Simulation summary

| Compound | Case | Functional | Remark | Result |
|---|---|---|---|---|
| AlH2(CH2CHCH2) adsorbed on IrAl(110) exposing both Al and Ir atoms | - | rev-vdW-DF2 | a bond is so stretched that an adsorbate may be little more than its pieces | zero-point energy change on adsorption 0.04 eV; net Bader charge on the adsorbate 0.89 e; work function change on adsorption (one adsorbate per 1.02 nm²) -0.72 eV; highest harmonic wavenumber of the adsorbate 3135 cm-1 |
| Si3H8* on ScSi(010) (Sc/Si termination, cell with c < a < b) | - | rev-vdW-DF2 | some starts fell apart, so it may be short-lived | zero-point energy change on adsorption -0.06 eV; net Bader charge on the adsorbate -1.78 e; work function change on adsorption (one adsorbate per 1.16 nm²) 0.96 eV; highest harmonic wavenumber of the adsorbate 2096 cm-1 |
| SiF2 adsorbed on Mo(110) | - | rev-vdW-DF2 | - | zero-point energy change on adsorption 0.04 eV; net Bader charge on the adsorbate -0.46 e; work function change on adsorption (one adsorbate per 1.12 nm²) 0.37 eV; highest harmonic wavenumber of the adsorbate 839 cm-1 |
| Si-terminated C49-TiSi2(021) slab (cell edges a < c < b) with adsorbed TiI3 | - | rev-vdW-DF2 | - | zero-point energy change on adsorption 0.02 eV; net Bader charge on the adsorbate -0.08 e; work function change on adsorption (one adsorbate per 1.36 nm²) 0.05 eV; highest harmonic wavenumber of the adsorbate 256 cm-1 |
| Ti(N(CH3)2)4 adsorbed on Si-terminated TiSi(210) (axes b < c < a) | - | rev-vdW-DF2 | some starts fell apart, so it may be short-lived | zero-point energy change on adsorption 0.1 eV; net Bader charge on the adsorbate -0.20 e; work function change on adsorption (one adsorbate per 1.95 nm²) -0.94 eV; highest harmonic wavenumber of the adsorbate 3031 cm-1 |
| HCHO adsorbed on Co(0001) | - | rev-vdW-DF2 | - | zero-point energy change on adsorption 0.04 eV; net Bader charge on the adsorbate -0.63 e; work function change on adsorption (one adsorbate per 0.85 nm²) -0.32 eV; highest harmonic wavenumber of the adsorbate 2968 cm-1 |
| H2 adsorbed on the Ni (111) facet | - | rev-vdW-DF2 | - | zero-point energy change on adsorption 0.09 eV; net Bader charge on the adsorbate -0.02 e; work function change on adsorption (one adsorbate per 0.85 nm²) -0.26 eV; highest harmonic wavenumber of the adsorbate 2626 cm-1 |
| CH3 adsorbed on CoAl(110) exposing both Al and Co atoms | - | rev-vdW-DF2 | - | zero-point energy change on adsorption 0.1 eV; net Bader charge on the adsorbate -0.58 e; work function change on adsorption (one adsorbate per 0.91 nm²) -0.35 eV; highest harmonic wavenumber of the adsorbate 2872 cm-1 |
| F* on Co/Si-terminated CoSi(100) | - | rev-vdW-DF2 | - | zero-point energy change on adsorption 0.05 eV; net Bader charge on the adsorbate -0.86 e; work function change on adsorption (one adsorbate per 1.17 nm²) 0.24 eV; highest harmonic wavenumber of the adsorbate 582 cm-1 |
| SiClI3 adsorbate on TaSi2(10-12), Si-terminated | - | rev-vdW-DF2 | - | zero-point energy change on adsorption 0.01 eV; net Bader charge on the adsorbate -0.04 e; work function change on adsorption (one adsorbate per 1.53 nm²) -0.36 eV; highest harmonic wavenumber of the adsorbate 528 cm-1 |
| Al(CH3)BrCl adsorbed on Al3Sc(111) exposing both Al and Sc atoms | - | rev-vdW-DF2 | some starts fell apart, so it may be short-lived | zero-point energy change on adsorption 0 eV; net Bader charge on the adsorbate -0.86 e; work function change on adsorption (one adsorbate per 1.16 nm²) 0.14 eV; highest harmonic wavenumber of the adsorbate 3019 cm-1 |
| SiI3N(C(CH3)(NCH(CH3)2))(CH(CH3)2) adsorbate on the Co/Si-terminated CoSi2(110) slab | - | rev-vdW-DF2 | a lower, chelated state may have been missed | zero-point energy change on adsorption -0.03 eV; net Bader charge on the adsorbate 0.11 e; work function change on adsorption (one adsorbate per 1.62 nm²) -0.58 eV; highest harmonic wavenumber of the adsorbate 3058 cm-1 |
| SiH3F adsorbed on the W (110) facet | - | rev-vdW-DF2 | - | zero-point energy change on adsorption -0.04 eV; net Bader charge on the adsorbate -0.71 e; work function change on adsorption (one adsorbate per 1.14 nm²) 0.15 eV; highest harmonic wavenumber of the adsorbate 1626 cm-1 |
| Hdmap adsorbed on Cu(111) | Hdmap: 1-dimethylamino-2-propanol | rev-vdW-DF2 | - | zero-point energy change on adsorption 0 eV; net Bader charge on the adsorbate 0.04 e; work function change on adsorption (one adsorbate per 0.9 nm²) -0.93 eV; highest harmonic wavenumber of the adsorbate 3653 cm-1 |
| Rh(CH2CHCHCH2)Cp adsorbed on Rh(211) | - | rev-vdW-DF2 | - | zero-point energy change on adsorption -0.15 eV; net Bader charge on the adsorbate -0.22 e; work function change on adsorption (one adsorbate per 1.78 nm²) -0.63 eV; highest harmonic wavenumber of the adsorbate 3126 cm-1 |
| CO2 on the Mo/Si-terminated (110) surface of tetragonal MoSi2 | - | rev-vdW-DF2 | - | zero-point energy change on adsorption -0.01 eV; net Bader charge on the adsorbate -1.90 e; work function change on adsorption (one adsorbate per 1.25 nm²) 0.33 eV; highest harmonic wavenumber of the adsorbate 1395 cm-1 |
| AlH3 adsorbed on Al-terminated Al3Ta(110) | - | rev-vdW-DF2 | - | zero-point energy change on adsorption 0.1 eV; net Bader charge on the adsorbate -0.88 e; work function change on adsorption (one adsorbate per 1.4 nm²) 0.25 eV; highest harmonic wavenumber of the adsorbate 1845 cm-1 |
| SiO adsorbed on Si-terminated IrSi(011) (axes b < a < c) | - | rev-vdW-DF2 | - | zero-point energy change on adsorption 0.06 eV; net Bader charge on the adsorbate -0.19 e; work function change on adsorption (one adsorbate per 1.57 nm²) 0.08 eV; highest harmonic wavenumber of the adsorbate 721 cm-1 |
| CO2 adsorbate on Ni-terminated δ-Ni2Si(100) (lattice axes b < a < c) | - | rev-vdW-DF2 | - | zero-point energy change on adsorption 0 eV; net Bader charge on the adsorbate -0.51 e; work function change on adsorption (one adsorbate per 1.05 nm²) 0.40 eV; highest harmonic wavenumber of the adsorbate 1757 cm-1 |
| surface-bound AlH2I on aluminum-terminated θ-CuAl2(001) | - | rev-vdW-DF2 | - | zero-point energy change on adsorption 0.05 eV; net Bader charge on the adsorbate -0.91 e; work function change on adsorption (one adsorbate per 1.46 nm²) 0.19 eV; highest harmonic wavenumber of the adsorbate 1282 cm-1 |
| NbCl3 adsorbate on NbSi2(10-12), Si-terminated | - | rev-vdW-DF2 | the surface itself rearranges | zero-point energy change on adsorption 0.04 eV; net Bader charge on the adsorbate -0.35 e; work function change on adsorption (one adsorbate per 1.53 nm²) 0.34 eV; highest harmonic wavenumber of the adsorbate 347 cm-1 |
| Si2Cl6* on NiSi(010) (Ni/Si termination, cell with b < a < c) | - | rev-vdW-DF2 | - | zero-point energy change on adsorption 0.02 eV; net Bader charge on the adsorbate -0.09 e; work function change on adsorption (one adsorbate per 1.16 nm²) -0.26 eV; highest harmonic wavenumber of the adsorbate 581 cm-1 |
| CH2CHCCH adsorbed on Mo/N-terminated β-Mo2N(001) | - | rev-vdW-DF2 | the program warned about an electronic state | zero-point energy change on adsorption 0.01 eV; net Bader charge on the adsorbate -1.29 e; work function change on adsorption (one adsorbate per 1.08 nm²) -0.04 eV; highest harmonic wavenumber of the adsorbate 3055 cm-1 |
| HN(CH3)2 adsorbed on HfN(100) exposing both Hf and N atoms | - | rev-vdW-DF2 | the program warned about an electronic state | zero-point energy change on adsorption 0.06 eV; net Bader charge on the adsorbate -0.08 e; work function change on adsorption (one adsorbate per 1.03 nm²) -0.43 eV; highest harmonic wavenumber of the adsorbate 3240 cm-1 |
| SiHF3 adsorption on Ru/Si-terminated CsCl-type RuSi(110) | - | rev-vdW-DF2 | a pose with a barely broken bond is lower; some starts fell apart, so it may be short-lived | zero-point energy change on adsorption 0.02 eV; net Bader charge on the adsorbate -0.05 e; work function change on adsorption (one adsorbate per 0.97 nm²) 0.06 eV; highest harmonic wavenumber of the adsorbate 2289 cm-1 |
| CO2 adsorbed on Pt(111) | - | rev-vdW-DF2 | - | zero-point energy change on adsorption 0.01 eV; net Bader charge on the adsorbate -0.03 e; work function change on adsorption (one adsorbate per 1.29 nm²) -0.07 eV; highest harmonic wavenumber of the adsorbate 2325 cm-1 |
| CH3Cl adsorbate on Mo3Si(110), Si-terminated | - | rev-vdW-DF2 | - | zero-point energy change on adsorption 0.03 eV; net Bader charge on the adsorbate -0.01 e; work function change on adsorption (one adsorbate per 1.35 nm²) -0.46 eV; highest harmonic wavenumber of the adsorbate 3089 cm-1 |
| CH3NCCH2 adsorbed on Ru(10-11) | - | rev-vdW-DF2 | - | zero-point energy change on adsorption 0.07 eV; net Bader charge on the adsorbate -0.61 e; work function change on adsorption (one adsorbate per 0.93 nm²) -0.72 eV; highest harmonic wavenumber of the adsorbate 3103 cm-1 |
| C2H6 adsorbed on Ti5Si3(0001) exposing both Si and Ti atoms | - | rev-vdW-DF2 | the program warned about an electronic state | zero-point energy change on adsorption 0.02 eV; net Bader charge on the adsorbate -0.06 e; work function change on adsorption (one adsorbate per 1.44 nm²) -0.30 eV; highest harmonic wavenumber of the adsorbate 3016 cm-1 |
| SiH2Cl2 adsorbed on Si-terminated ZrSi2(021) (axes c < a < b) | - | rev-vdW-DF2 | - | zero-point energy change on adsorption 0.01 eV; net Bader charge on the adsorbate -0.13 e; work function change on adsorption (one adsorbate per 0.92 nm²) 0.13 eV; highest harmonic wavenumber of the adsorbate 2207 cm-1 |
| AlHCl2 adsorbed on the Ir (111) facet | - | rev-vdW-DF2 | a bond is so stretched that an adsorbate may be little more than its pieces | zero-point energy change on adsorption 0.04 eV; net Bader charge on the adsorbate 0.65 e; work function change on adsorption (one adsorbate per 1.03 nm²) 0.18 eV; highest harmonic wavenumber of the adsorbate 2000 cm-1 |
| CH3C(CH3)C(CH3)CH3 adsorbate on RuAl(100), Al-terminated | - | rev-vdW-DF2 | - | zero-point energy change on adsorption -0.03 eV; net Bader charge on the adsorbate -1.47 e; work function change on adsorption (one adsorbate per 1.07 nm²) 0.42 eV; highest harmonic wavenumber of the adsorbate 2948 cm-1 |